Computed values

Formula	Space group	Theory	Remark	ΔE relative to Fm-3m [meV atom⁻¹]
Fe3Zn	I4/mmm	RPA@PBEsol	doubtful: it includes the strain energy of another functional's geometry	-1.23
PdPtSi2	P4/mmm, #123	DFT-LDA	doubtful: it includes the strain energy of another functional's geometry	24.50
Cu2Ge	Pnma, #62	WC	doubtful: it includes the strain energy of another functional's geometry	-112.4